Task: estimate the GW (G₀W₀@HSE06) result for Ge3N4O2Si (space group P1) (+3% equibiaxial strain in (001)).
Answer: computed VBM–CBM gap 5.61 eV

Q: What does PBEsol+DMFT give for Mn3Ni7PdPt (space group Pmmm)?
A: The largest paramagnetic-state d-shell local moment at long times is 3.578 μB and the highest instantaneous on-site magnetic moment of the d electrons is 3.735 μB.

Task: estimate the SG4 result for RbSe4TlY2 (space group P-6m2) (+2% equibiaxial strain in (11-20)).
Answer: volume per atom 29.4 Å^3/atom

Q: What does DFT (PBEsol) give for HNaSe (space group P2_1/m)?
A: The directional harmonic mean hole mass ⟨1/mh*⟩⁻¹ is 0.566 m_0.

Task: estimate the MS2 result for C3Ge5Si4 (space group Pm) (+1.8% [001]/[010] shear strain).
Answer: electronic density of states near the Fermi level (within about 0.4 eV) 0.061 states/eV per atom

Task: estimate the hybrid DFT (HSE06) result for TiTe3 (space group P21/m) (remark: doubtful: it includes the strain energy of another functional's geometry).
Answer: formation energy per atom -0.58 eV per atom

Q: What does hybrid DFT (HSE06) give for IrAl8 (space group I4/mmm) (at 10 GPa)?
A: The electronic density of states near the Fermi level (within about 0.2 eV) is 0.359 states/eV per atom.

Task: estimate the PET-OMAD-S (machine-learned potential) result for BeHgSnSe4 (space group I-4).
Answer: B0 37 GPa

Task: estimate the hybrid DFT (HSE06) result for GeInPt5 (space group P4/mmm) (-0.75% equibiaxial strain in (001)).
Answer: electronic density of states near the Fermi level (within about 0.2 eV) 0.314 states/eV per atom, strain-induced change in total energy 1.661 meV atom⁻¹ and mean in-plane stress (negative in compression) -2.266 GPa

Task: estimate the DFT (r2SCAN) result for TiPdAu (space group I4mm) (-2% uniaxial strain along [110]).
Answer: volume per atom 15.9 Å^3/atom

Q: What does PBEsol+DMFT give for CoPtPd2 (space group Pmmm)?
A: The computed VBM–CBM gap is 0.00 eV.

Q: What does DFT (LDA) give for MnGa4 (space group Im-3m) (+3% shear strain between [110] and [001]) (remark: not the ground state)?
A: The net magnetic moment μ is 0.08 Bohr magnetons per atom.

Q: What does PET-OMAD-S+D3(BJ) (machine-learned potential) give for Ca2Al2Se3Te2 (space group P-3m1)?
A: The volume per atom is 27.0 Å^3/atom.

Q: What does HSE06+D3 give for Zr2TiS3Se3 (space group R3) (-0.5% uniaxial strain along [11-20])?
A: The computed VBM–CBM gap is 0.90 eV.

Task: estimate the DFT (LDA) result for Mg2Zn3S4Se (space group Imm2) (remark: doubtful: it includes the strain energy of another functional's geometry).
Answer: formation energy per atom -1.12 eV per atom

Q: What does SevenNet-l3i5 (machine-learned potential) give for InS4Sb (space group P-1)?
A: The volume per atom is 24.9 Å^3/atom.